Calculated properties

## TiNi$_2$Ru (No. 123)
r²SCAN results
Ti local moment: -0.19 μB
Ni local moment: 0.50 μB
Ru local moment: 0.58 μB

## La$_2$YMg$_5$ (No. 139)
r²SCAN results
La local moment: 0.10 μB

## EuPd2Cu3 (P6/mmm)
r²SCAN results
Eu local moment: 6.67 μB
Pd local moment: -0.03 μB

## TiNbMn$_2$ (No. 225)
r²SCAN results
Ti local moment: -0.43 μB
Nb local moment: -0.31 μB
Mn local moment: 0.82 μB

## Cu$_2$MnGaSe$_4$ (No. 121)
r²SCAN results
Cu local moment: -0.16 μB
Mn local moment: 4.13 μB
Se local moment: -0.05 μB

## Ag$_2$CmO$_4$ (No. 15)
r²SCAN results
Cm local moment m$_{Cm}$: 6.46 μB

## BaSr$_4$Zn (No. 123)
r²SCAN results
Ba local moment: -0.07 μB
Zn local moment: 0.11 μB

## Mn2Pt8P (P4/mmm)
r²SCAN results
Mn local moment: 4.12 μB

## Mg7Zr (P-6m2)
r²SCAN results
Zr local moment: 0.54 μB

## Fe$_2$Ni$_8$Ir (No. 12)
r²SCAN results
Fe local moment: 3.12 μB
Ir local moment: 0.60 μB

## Eu$_5$Pd$_2$ (No. 15)
r²SCAN results
Pd local moment: -0.06 μB

## Ca2MgRuO6 (P21/c)
r²SCAN results
Ru local moment: 1.09 μB

## Ni$_2$FeTi$_3$(PO$_4$)$_6$ (No. 146)
r2SCAN+U results
Fe local moment: -3.47 μB

## Rb2Ni2PuS4 (C2/m)
r²SCAN results
Ni local moment: -1.08 μB
Pu local moment: 4.53 μB

## RbCoPuCl$_6$ (No. 149)
r2SCAN+U results
Co local moment: -2.69 μB
Pu local moment: 4.72 μB
Cl local moment: -0.05 μB

## CaYMgZn (No. 99)
r²SCAN results
Y local moment: 0.14 μB
Mg local moment: 0.04 μB

## BaCuTiS$_3$ (No. 63)
r²SCAN results
Ti local moment: 0.83 μB

## Mn3I7Br (P3m1)
r2SCAN+U+rVV10 results
Mn local moment: 4.43 μB
Br local moment: 0.06 μB

## VRh$_4$Zn$_3$ (No. 47)
r²SCAN results
V local moment: 0.40 μB

## RhPd15Cu4 (P4/mmm)
r²SCAN results
Rh local moment: 1.22 μB

## WNi$_5$Pt$_6$ (No. 71)
r²SCAN results
W local moment: -0.07 μB

## SrMnNiAs2 (I-4m2)
r²SCAN results
Mn local moment: 3.52 μB
Ni local moment: -0.43 μB
As local moment: -0.11 μB

## UIr$_3$ (No. 221)
r²SCAN results
U local moment: 0.79 μB
Ir local moment: -0.12 μB

## Y$_6$BeBr$_{10}$ (No. 2)
r2SCAN+rVV10 results
Be local moment: -0.04 μB

## PuO$_2$Cl$_2$ (No. 62)
r²SCAN results
Pu local moment: 1.61 μB

## V$_3$Cr$_2$Ni (No. 123)
r²SCAN results
Cr local moment: -1.61 μB
Ni local moment: 0.41 μB

## Cs$_2$KEuF$_6$ (No. 2)
r²SCAN results
Eu local moment: 5.87 μB

## TiCoNi (No. 164)
r²SCAN results
Ti local moment: -0.25 μB
Co local moment: 1.24 μB

## LaFe$_6$Ga$_6$ (No. 71)
r²SCAN results
La local moment: -0.15 μB

## Fe3Pd2Pt (Cmmm)
r²SCAN results
Pd local moment: 0.38 μB
Pt local moment: 0.43 μB

## Cu$_2$CrTi$_3$(PO$_4$)$_6$ (No. 1)
r2SCAN+U results
Cr local moment: 2.39 μB

## Li2NpPuBr8 (P-1)
r2SCAN+rVV10 results
Np local moment: 3.73 μB
Pu local moment: 4.80 μB